LaNiPdGe2 (I-4m2) | r²SCAN | mean Bader charge (La): 1.58 e | mean Bader charge (Ni): -0.24 e | mean Bader charge (Pd): -0.68 e | mean Bader charge (Ge): -0.33 e
NaBi(SeO4)2 (C2/m) | r²SCAN | electron density of states mass: 0.79 m_e | effective density of conduction states at 300 K: 1.8e+19 per cm³ | distance to the next conduction band: 0.83 eV | hole mass: 3.2 m_e | hole density of states mass: 8.1 m_e | effective density of valence states at 300 K: 5.8e+20 per cm³